Simulation summary

r2SCAN+D3(BJ) predicts that trigonal MoWS$_{3}$Se (space group P3m1, no. 156) has an a of 3.200 Å and a lattice parameter c of 25.07 Å.